Computed values

* indium gallium oxide (amorphous, 1 In per 1 Ga), In atom (bonded to 6 O at 2.11 to 2.28 Å), quenched, defect-free, sample ID 3: r²SCAN with semicore states (remark: such values missed their lab check, which had only other elements; a learned potential made the glass) C_Q(¹¹⁵In) 87 MHz
* EtOH adsorbed on Si(100)-(2×1), with one H on each dimer atom, non-dissociative adsorption, θ = 0.85 nm⁻²: ωB97M-V//r²SCAN+rVV10 (remark: not checked against measurements) adsorption energy, negative when adsorption is favourable -0.39 eV
* InGaZnO4 with an amorphous structure, O atom (bonded to 2 In, 1 Ga and 1 Zn; 3.31 Å from the defect) at an O vacancy holding two H (charge 0; as two H on metals; the missing O was bonded to 1 In, 1 Ga and 1 Zn; nearest metals Ga at 1.8 Å, Zn at 2.2 Å, In at 2.3 Å, Zn at 2.8 Å and Ga at 3.6 Å): HSE06 on r²SCAN geometries (remark: such values missed their lab check; a learned potential made the glass; includes a lasting rearrangement of the glass) ¹⁷O quadrupolar coupling constant C_Q 3.31 MHz
* a shorted capacitor of polar (Pca21) Hf0.5Zr0.5O2 (111) between Ru(0001) electrodes, 4 cation planes thick, ordered alloy, hcp Ru strained to fit the film, abrupt single-domain model, polarization counted from cubic fluorite: r²SCAN+rVV10 (remark: not checked against measurements; rough, as the film has no bulk-like middle) out-of-plane polarization Pz of the film's central structure, evaluated at zero field with cubic fluorite as the reference 36.4 μC/cm2, strain normal to the interface at the film's mid-thickness, taking bulk with the same in-plane lattice as zero 0.1 %
* clean Ru(0001), RuO4 adsorbed on a full inhibitor layer of benzaldehyde (bound by benzaldehyde → C7H5O* + ½ H2; 2.5 per nm²), surface cell area 1.57 nm²: transition-state theory on r²SCAN+rVV10 (remark: not checked against measurements; with estimated vibrations) base-10 logarithm of the Arrhenius A factor for non-dissociative desorption in s⁻¹ at 250 °C 17.7
* bare Rh(111), Zn atom (in CH3Zn; bonded to C, and to 3 Rh of the surface) of reacted ZnMe2 (split into CH3Zn (on Rh) and CH3 (on Rh)), coverage 1.01 per nm²: r²SCAN ΔSCF on r²SCAN+rVV10 geometries (remark: not checked against measurements; other products may be lower) core-level Zn 2p3/2 binding-energy shift (relative to Zn bonded to 2 C in gaseous ZnMe2, after adding the adsorbate-free surface's work function) -2.80 eV, initial-state part of the Zn 2p3/2 shift (relative to Zn bonded to 2 C in gaseous ZnMe2, after adding the adsorbate-free surface's work function) 0.45 eV, final-state (screening) part of the Zn 2p3/2 shift (relative to Zn bonded to 2 C in gaseous ZnMe2, after adding the adsorbate-free surface's work function) -3.25 eV
* amorphous SiO2 with 4.1 OH per nm², C atom (bonded to 3 H and N; one of 8 alike) of intact adsorbed Zr(NMe2)4, coverage 0.69 per nm²: r²SCAN ΔSCF on r²SCAN+rVV10 geometries (remark: its lab check passed, but had no case like this; one small patch, and a learned potential made the glass; the surface is metastable, as it has a lower form; at best metastable, as a reacted form is lower) C 1s BE (vs. E_vac of the adsorbate-free surface, one-point calibration to experiment) 290.72 eV
* In-substituted wurtzite GaN (4.17% cation-site substitution), fully relaxed, single Ga46In2N48 SQS: r²SCAN (remark: not checked against measurements) thickness-mode electromechanical coupling coefficient kt² 1.5 %
* InP:Be (F-43m, N_Be = 7.3×10²⁰ cm⁻³, 3.7% of In sites), neutral dopant repeated periodically, cell clamped at the dopant-free r2SCAN+rVV10 lattice, SO coupling ignored: TASK on r²SCAN geometries (remark: not checked against measurements) number of free holes per dopant atom 1
* B2 NiAl (space group Pm-3m), Au-for-Al substitution: RPBE (remark: not checked against measurements) principal value of the isotropic elastic dipole tensor, P (positive = expansive) 4.8 eV
* Ti-site Cl at the coherently matched interface of TiSi2(001) (C54 structure) with SiO2(0001) (α-quartz, O termination), substituting for Ti 0.5 Å from the interface plane, towards the SiO2, one solute atom per 0.59 nm², matched at 1:1 surface cells, rotated by 0.1°, SiO2 strained by -2.9% and -3.4%, with a the shortest axis and c the longest: r²SCAN (remark: not checked against measurements; an idealized interface, with no sites tried inside the SiO2; may not be fully relaxed; the solute relaxes over 1 Å off that site) segregation energy relative to a substitutional site in bulk TiSi2 (negative = favorable segregation) -3.27 eV
* the sublimation 1/2 Li2(hmds)2(C4H10O)2(s) → LiC10H28NOSi2(g) (C4H10O has SMILES CCOCC), molecular crystal, space group P-4n2, 2 formula units per primitive cell: r²SCAN+rVV10//rev-vdW-DF2 (remark: the same calculation in rev-vdW-DF2 missed its lab check on differences between like compounds) electronic energy change on sublimation (no vibrational terms) 161.6 kJ mol⁻¹, latent heat of sublimation at 298 K, estimated by subtracting 2RT from the static energy 156.6 kJ mol⁻¹
* SiFI2* → SiI2* + F* on Ru/Si-terminated RuSi(110) with the CsCl structure: RPBE//rev-vdW-DF2 intrinsic activation energy of the surface step, from the adsorbed reactant 1.18 eV
* wz-AlN:Zn,Ti with 16.7% Zn and 16.7% Ti as percentages of all cation sites, (0001) film, -2% biaxial strain, one Al32Zn8Ti8N48 SQS: r²SCAN+rVV10 calculated density 3.973 g cm⁻³, effective frequency of polar phonons polarised perpendicular to c 637 cm-1, effective polar-mode frequency along the c-axis 575 cm-1
* hydroxylated monoclinic ZrO2(-111), with 4.5 bridging OH per nm², reaction [C5H7O2]* + MoO2Cl2 → Cl* + [C5H7O2]MoO2Cl* at a full inhibitor layer of acetylacetone (enol) (bound by Hacac + OH* → C5H7O2* + H2O; 3.0 per nm²), 1.33 nm² cell, gas at 10 Pa: transition-state theory on ωB97M-V//r²SCAN+rVV10 (remark: not checked against measurements; an unconfirmed saddle; the product can fall back, so it assumes a further step that takes 1 s; with estimated vibrations) log10 of the net rate per site in s⁻¹ at 250 °C, ignoring competing reactions -8.7, log10 of the net rate per site in s⁻¹ at 400 °C, ignoring competing reactions -10.0, log10 of the net rate per site in s⁻¹ at 550 °C, ignoring competing reactions -10.9
* OH-terminated amorphous Al2O3 (7.2 OH nm⁻²), full inhibitor layer of trichloro(propyl)silane (bound by Si(nPr)Cl3 + H* → SiC3H7Cl2* + HCl), in-plane cell area 1.11 nm², areal density of 2.7 molecules/nm²: HSE06-D3(BJ)//r²SCAN+rVV10 (remark: r2SCAN+rVV10 missed its lab check on layers' densities and losses; one patch of a glass that a learned potential made; the slab has a lower form) mean energy of reaction per molecule -1.07 eV, ΔE for re-adding the most weakly bound molecule to the layer -0.99 eV
* gas-phase ligand exchange Ti(N(CH3)2)4 + BH3 → TiH(N(CH3)2)3 + BH2N(CH3)2: transition-state theory with Eckart tunneling on ωB97M-V//ωB97X-D3(BJ) (remark: not checked against measurements; in ωB97M-V at 300 °C it's limited by collisions, so only an upper bound; overstated, as the saddle lies below the reactants) high-pressure-limit log₁₀(reaction efficiency per collision) at 100 °C 0.0, high-pressure-limit log₁₀(reaction efficiency per collision) at 200 °C 0.0, high-pressure-limit log₁₀(reaction efficiency per collision) at 300 °C 0.0, high-pressure-limit log₁₀(reaction efficiency per collision) at 400 °C 0.0
* first intermediate in the aqueous cleavage of the In-N bond of [In(OH)3-NH2]⁻ (a cluster model of InN in an alkali) by HF2⁻, 3 further explicit waters, etchant at 1 mol/L, a path on which the metal first binds the new group; at this point: with the bond whole and a new group other than water on the metal: B3LYP-D4/C-PCM (remark: continuum solvation is poor at so high a charge) In-N bond distance (bond to the leaving group) 2.235 angstrom, In–F distance to the incoming group 2.169 angstrom, angle between the newly bound group and the leaving group at the reaction center 85 °
* gaseous AsHF, name: fluorohydridoarsenic: binary-encounter-Bethe (BEB) theory on Hartree-Fock orbitals with an ωB97M-V threshold (remark: not checked against measurements) total electron impact ionisation cross-section at 10 eV 0.0764 Å², total electron impact ionisation cross-section at 12 eV 0.312 Å², total electron impact ionisation cross-section at 15 eV 0.901 Å², total electron impact ionisation cross-section at 20 eV 1.85 Å², total electron impact ionisation cross-section at 30 eV 3.34 Å², total electron impact ionisation cross-section at 50 eV 4.55 Å²
* bixbyite In2O3, In vacancy, In site surrounded by 6 O atoms averaging 2.19 Å away, m_tot(q = +1) = 2 μB, m_tot(q = 0) = 1 μB: DD-r²SCAN (remark: the same atoms are lower as another defect; such barriers missed their lab check, and real ones can be far lower) classical electron capture barrier at charge +1 from the configuration coordinate diagram 0.19 eV, Marcus activation energy for electron capture by the defect in charge state +1 0.22 eV
* rutile TiO2 with 2 In for Ti and 2 F for O in 8 formula units, lowest arrangement found, stress-free, space group Amm2, the ideal rutile cell's axes a ≤ b: r²SCAN+rVV10 (remark: not checked against measurements) a-axis lattice constant 4.680 angstrom, b-axis lattice constant 4.680 angstrom, c-axis lattice constant 3.061 angstrom, formula-unit volume 33.46 Å^3, max(abs(α − 90°), abs(β − 90°), abs(γ − 90°)) 3.2 °
* N on O's site in amorphous In-Ga-Zn oxide (In:Ga:Zn = 5:1:6), at an O site originally bonded to Zn at 1.99 Å, In at 2.05 Å, Zn at 2.12 Å, In at 2.31 Å: r²SCAN (remark: a learned potential made the glass; not checked against measurements, and a related check on crystals missed; a single hole may be bound too weakly; one site in one model; in a larger cell the conduction band may take its electrons) (0/-1) thermodynamic transition level below the conduction band edge -0.34 eV, (0/-1) thermodynamic transition level above the valence band edge 1.45 eV
* an isolated pair of neutral Ne and Cd atoms, lowest electronic state found, relative to the separate atoms: scalar-relativistic LDA (remark: not checked against measurements) E_int at R = 3 Å -0.018 eV
* baddeleyite-type HfO2, C interstitial, in the q = +4 charge state: r²SCAN average Bader charge of 4 O atoms 1.4 Å from the defect center -1.26 e, Bader atomic charge at a single Hf site (distance to defect centre: 2.6 Å) 2.62 e, average Bader charge of 2 Hf atoms 2.7 Å from the defect center 2.63 e, Bader atomic charge at a single Hf site (distance to defect centre: 2.8 Å) 2.65 e, q_Bader(O) at 2.9 Å from the defect centre (mean of 2 atoms, lower-valued of 2 distinct sets there) -1.32 e, q_Bader(O) for one atom 2.9 Å from the defect center (higher of 2 distinct values at this distance) -1.27 e
* polar o-ZrO2 with 3.12% of the cations replaced by Ti, zero stress, single Zr31TiO64 SQS, homogeneous polarization switching via Pbcm, O ions crossing the cation planes: HSE06 on r²SCAN+rVV10 geometries (remark: not checked against measurements) polarisation switching barrier 156.6 meV per formula unit
* an isolated pair of neutral Si and Cl atoms, lowest electronic state found, head-on collision, by centre-of-mass energy: scalar-relativistic r²SCAN (remark: not checked against measurements) r_min(E = 1000 eV) 0.422 angstrom, r_min(E = 3000 eV) 0.2563 angstrom
* Si–Cl bond-breaking reaction between the F⁻ anion and SiCl3-Cl with water as solvent, extra explicit waters: 3, etchant: 1 M, mechanism: associative: DLPNO-CCSD(T)/CBS//B3LYP-D4 plus ωB97M-V/SMD solvation (remark: this method missed its lab check; rough, as its top isn't a saddle) Δ‡G at 25 °C (greatest increase from the reactants or any preceding local minimum) 44.0 kJ mol⁻¹, log10 k (Eyring, per bond, k in s⁻¹, 25 °C, 1 M etchant) 5.1
* BN (space group F-43m), Ti-for-B substitution: r²SCAN shortest Ti–N bond length, q = 0 1.84 angstrom, off-center displacement of Ti (charge state 0) 0.02 angstrom, shortest Ti–N bond length, q = -1 1.86 angstrom, off-center displacement of Ti (charge state -1) 0.11 angstrom
* intermediate in the aqueous cleavage of the Ge-H bond of Ge(GeH3)(OH)2-H (a cluster model of germanium) by water, 3 further explicit waters, in pure water, associative path; at this point: adduct: B3LYP-D4/C-PCM Ge-H bond distance (bond to the leaving group) 1.542 angstrom
* 4H-SiC (space group P63mc), P on Si's site next to interstitial C, 4H polytype, charge +1, Cs symmetry, local vibrational mode: the highest of 4, mainly a stretch of C-C: HSE06 at r²SCAN's lattice (remark: the ground state's spin is unsure) harmonic wavenumber 1501 cm-1
* dissociation of NH2NH* into NH2N* and H* on N-terminated ε-TaN(10-11): rev-vdW-DF2 (remark: this method missed its lab check) intrinsic activation energy of the surface step, from the adsorbed reactant 0.87 eV
* Al (space group Fm-3m), densely packed step exposing a triangular microfacet (step B) on the (111) facet, obtained from the unreconstructed stepped (775) surface with single-layer steps and 15.6 Å terraces: LDA on rescaled PBEsol geometries (remark: the same calculation in r2SCAN+rVV10 missed its lab check) energy to form one repeat length of step edge 254 meV, formation energy per unit length of step edge 90.0 meV/Å